Computed values

With rev-vdW-DF2, we obtain for TaW2MoAs4 [Pmm2] (on the lattice of TaW2MoP4) a density of states within about 0.2 eV of the Fermi level of 0.454 states/eV per atom.
With HSEsol, we obtain for Pt8NiPd [P4/m] a density of states within about 0.2 eV of the Fermi level of 0.520 states/eV per atom, a spin polarisation near the Fermi level of -31.13 % and a largest spin moment on one atom of 1.419 μB.
Calculations on VB$_{2}$ [No. 166] (ε_[0001] = +0.8%, uniaxial) with hybrid DFT (HSE06) yield a density of states within about 0.2 eV of the Fermi level of 0.139 states/eV per atom, an energy relative to the unstrained cell of 0.961 meV/atom and a uniaxial stress, positive in tension of 4.606 GPa.
Calculations on Co$_{2}$MgCa$_{2}$ [No. 71] (using the Ca$_{2}$MgRh$_{2}$ cell parameters) with hybrid DFT (HSE06) yield a density of states within about 0.2 eV of the Fermi level of 0.499 states/eV per atom, a spin polarisation near the Fermi level of -21.32 % and a largest spin moment on one atom of 1.910 μB.